compound	space group	case	functional	remark	result
NbN	No. 187	Zn hopping between interstitial positions	r2SCAN	-	Bader charge of Zn (in the lowest state) 0.16 e; magnetic moment of Zn (in the lowest state) 0 μB; relaxation volume (in the lowest state) 15.8 Å³; shortest Zn-N distance (in the lowest state) 1.87 Å; shortest Zn-Nb distance (in the lowest state) 2.38 Å
one Zn atom on free-standing monolayer 1T-PtSe2 with one Pt vacancy	-	where it lands from above	r²SCAN+rVV10	-	Bader charge of Zn 0.49 e; Hirshfeld moment of Zn 0.00 μB; net spin moment 0.0 μB; shortest Zn-Se distance 2.52 Å
(0001) face of wurtzite-structure ZnO after hydroxylation, carrying 5.6 OH bridges per nm²	-	Zn atom (in C2H5OZn; bonded to O, and to 2 O of the surface) of the adsorbed product of the step O-ZnEt* + N2O → O-Zn(OEt)* + N2 (earlier: ZnEt2 binds at O-H and loses Et as C2H6), surface coverage 0.92 nm⁻²	r²SCAN on r²SCAN+rVV10 geometries	the slab has an unscreened polarization field; the product may have lower forms	Bader charge of Zn (ground state) 1.20 e; Bader charge of Zn (with the core hole, counting its charge) 1.76 e; adsorbate's gain of Bader electrons with the core hole (which overstates the charge transfer) 0.30